Calculated properties

compound & functional & shortest nearest-neighbor distance across the interface [Å] & interface dipole potential [eV] \\
\hline
VH$_{2}$(110)/KN$_{3}$(001) & r2SCAN+rVV10 & 1.75 & -0.693 \\